| Compound | Space group | Functional | Energy of formation [eV/atom] | observed |
|---|---|---|---|---|
| Cd4AgPt2 | R-3m | r2SCAN | -0.29 | - |
| CoSb(PO4)2 | P-1 | r2SCAN+U+rVV10 | -2.03 | - |
| Pd2PtAg | Cmmm | rev-vdW-DF2 | -0.05 | - |
| ThCr2Si2-type LaCo2P2 | I4/mmm | r2SCAN | -1.01 | - |
| MgMnTe2 | P-4m2 | r2SCAN+rVV10 | -0.78 | - |
| BaAl3Si | I4mm | r2SCAN+rVV10 | -0.29 | - |
| TbScAgGa3 | P3m1 | r2SCAN | -0.61 | - |
| NiLiAsO4 | Imma | r2SCAN+U | -1.70 | - |
| Cr5SiB2 | I4/mcm | PBEsol | -0.43 | - |
| Ba5OS4 | R-3m | HSE06 | -2.31 | - |
| tin(IV) sulfate | C2/c | r2SCAN+rVV10 | -1.41 | Sn(SO4)2 (phase not stated): formation enthalpy = -393.4 kcal/mol (single crystal, 298 K) |
| Ir2Ac5O12 | C2/m | r2SCAN | -2.77 | - |